Simulation summary

| Formula | Case | Functional | Nearest-neighbor Ru-Cu distance (shortest) [Å] | QTAIM (Bader) atomic charge of the Ru solute [e] | Additional expansion perpendicular to the boundary plane vs. the clean boundary [Å] |
|---|---|---|---|---|---|
| grain-boundary Ru in fcc Cu (Σ13 symmetric tilt, plane (510), axis [001]) | solute in place of Cu, solute density per area 1.02 nm⁻² | DFT (r2SCAN) | 2.63 | -0.02 | -0.01 |